formula, symmetry, method, mean atomic volume [Å3/atom]
infinite-layer CuSrO2, -, PBEsol+D4, 12.7
Ti3MoC2N2, Cmmm, GFN1-xTB (tight binding), 9.5